Computed values

hybrid DFT (HSE06) predicts that SrPtO₃ [P6₃mc] (remark: without LO-TO splitting) has a highest optical phonon frequency at Γ of 673 cm-1.
DFT (r2SCAN) predicts that Y₆MoO₁₂ [R-3] (-3% axial strain in the [11-20] direction) has a static dielectric constant of 26.
TASK gives MgAg₂SnTe₄ [I-42m] a theoretical band-gap energy of 0.8 eV.
MACE-MPA-0 (machine-learned potential) gives MoCu2 [P4/mmm] a V/N of 18 Å³ per atom.